Ba3Sr3Pb2SbGe3 in C2 by r2SCAN => bulk modulus 32 GPa
MgRh4ZnGa2 in I-4m2, tetragonal by PET-OMat-S (machine-learned potential) => bulk modulus 161 GPa
Ba2CaB2O6 in R-3m, rhombohedral by PBEsol => bulk modulus 88 GPa
NiZn2In in P63/mmc, hexagonal by PET-OMat-S (machine-learned potential) => bulk modulus 90 GPa
TaNb2W4Ti in R-3m, rhombohedral by MACE-MPA-0 (machine-learned potential) => bulk modulus 247 GPa
Cs2N3Br in P4/mbm, tetragonal by r2SCAN => bulk modulus 16 GPa
V2Fe2PtNi3 in I4mm by r2SCAN => bulk modulus 203 GPa
Mg5NbO6 in C2/m by PBEsol (remark: doubtful: a missing or small moment may come from starting with too little spin, or none) => bulk modulus 162 GPa
KSc2NbO6 in R3, rhombohedral by MACE-MPA-0 (machine-learned potential) => bulk modulus 110 GPa
SnPb2Si13 in P-42m by MACE-MPA-0 (machine-learned potential) => bulk modulus 68 GPa
Mn2Ni3Ge in P63/mmc, hexagonal by PET-OMat-S (machine-learned potential) => bulk modulus 134 GPa
Fe9Al2Pt in P-3m1, on the lattice of Fe9Al2In by PET-OMat-S (machine-learned potential) => bulk modulus 130 GPa
RbNa2TcO4 in I-4, tetragonal by PET-OMat-S (machine-learned potential) => bulk modulus 38 GPa
PtSi2 in Pnnm, orthorhombic by r2SCAN => bulk modulus 161 GPa
Mg4As2N in I4/mmm, tetragonal by r2SCAN => bulk modulus 81 GPa
La4AsS7 in P-4m2 by r2SCAN => bulk modulus 83 GPa